Simulation summary

## Si, B-Au pair (B<sub>Si</sub>–Au<sub>Si</sub>), charge +1, spin 1/2, about C3v symmetry, nucleus: Si with 1 B at 2.06 Å and 3 Si at 2.38 to 2.39 Å, 2.06 Å from the atom with the most spin, mean of 3 alike
DD-PBE0 on HSE06 geometries results
remark: sensitive to the k-mesh
integrated spin magnetization in the atom's Voronoi volume: 0.016 electrons

## HfO2 [Pca21], Si on Hf's site, charge +1, spin 1/2, about C1 symmetry, nucleus: Hf with 7 O at 2.00 to 2.72 Å, 2.72 Å from the atom with the most spin
DD-PBE0 on HSE06 geometries results
remark: the electron may be partly the host's own
integrated spin magnetization in the atom's Voronoi volume: -0.002 electrons

## alpha-quartz O<sub>2</sub>Si [#154], vacancy-Zr pair (V<sub>Si</sub>–Zr<sub>Si</sub>), charge -1, spin 1/2, about C1 symmetry, nucleus: Si with 4 O at 1.61 Å, 3.26 Å from the atom with the most spin
DD-PBE0 on HSE06 geometries results
integrated spin magnetization in the atom's Voronoi volume: 0.000 electrons

## 4H-CSi [#186], O-As pair (O<sub>i</sub>–As<sub>Si</sub>), 4H polytype, charge 0, spin 1/2, on the quasi-cubic site of Si, about C1 symmetry, nucleus: C with 4 Si at 1.86 to 1.88 Å, 1.86 Å from the atom with the most spin
r2SCAN on HSE06 geometries results
remark: this charge is never the stable one; probably depends on the cell's size
integrated spin magnetization in the atom's Voronoi volume: 0.026 electrons

## β-N<sub>4</sub>Si<sub>3</sub> [#176], Ga substituting for Si, charge 0, spin 1/2, about Cs symmetry, nucleus: Si with 4 N at 1.73 to 1.74 Å, 3.35 Å from the atom with the most spin, mean of 4 alike
r2SCAN on HSE06 geometries results
integrated spin magnetization in the atom's Voronoi volume: 0.000 electrons

## zinc-blende SiGe [F-43m], vacancy of Si, an ordered alloy, charge -2, spin 1, about C3v symmetry, nucleus: Si with 4 Ge at 2.40 to 2.41 Å, 2.41 Å from the atom with the most spin, mean of 3 alike
hybrid DFT (HSE06) results
remark: the ground state is unsure
integrated spin magnetization in the atom's Voronoi volume: 0.028 electrons
integrated p spin density inside the atomic PAW sphere: 0.005 electrons
d-orbital spin population in the atom's PAW sphere: 0.002 electrons